Calculated properties

formula; space group; case; theory; result
TaP; I41md; -; DFT (PBEsol); ΔHf -1.03 eV atom⁻¹
HfZrVSe6; -; sheet; DFT (PBEsol); WF 5.54 eV